Calculated properties

Mn10Sn3Ge3 (P-62m), (10-10) surface; r²SCAN; E$_{surf}$: 0.89 J m-2
MoRh$_6$Sn (111) surface (P4/mmm); r²SCAN; E$_{surf}$: 2.30 J m-2
Mg8Ga15AlSi8As32 (I-4), (211) surface; r²SCAN (remark: may be polar); E$_{surf}$: 0.88 J m-2
Co$_{14}$Pt (001) surface (P4$_2$/mnm); r²SCAN; E$_{surf}$: 2.09 J m-2
KAg2BiS3 (P-1), (010) surface; r2SCAN+rVV10; E$_{surf}$: 0.36 J m-2
Cd$_2$BeTe$_3$ (100) surface (Cmc2$_1$); r2SCAN+rVV10; E$_{surf}$: 0.38 J m-2
TaCu (114) surface (P4/nmm); r2SCAN+rVV10; E$_{surf}$: 2.72 J m-2
CoSbS (100) surface (P2$_1$3), non-spin-polarized; r²SCAN; E$_{surf}$: 0.96 J m-2
Mg$_{16}$Sn$_7$Ge$_8$SiP$_{32}$ (211) surface (I$\bar{4}$); r²SCAN (remark: may be polar); E$_{surf}$: 0.90 J m-2
HfNi$_3$ (02$\bar{2}$1) surface (R$\bar{3}$m), non-spin-polarized; r2SCAN+rVV10; E$_{surf}$: 2.76 J m-2
La$_4$Sb$_3$O$_4$ (101) surface (Amm2); r2SCAN+rVV10; E$_{surf}$: 0.77 J m-2
AuIr$_7$N$_{16}$ (11$\bar{1}$) surface (P1); r²SCAN; E$_{surf}$: 0.74 J m-2